Crystal, Symmetry, Case, Functional, Surface energy [J/m²]
orthorhombic ordered Mg₀.₄Cd₀.₄Hg₀.₂Te(100) slab, "Imm2, No. 44", 4.6 Å film, DFT (r2SCAN), 0.25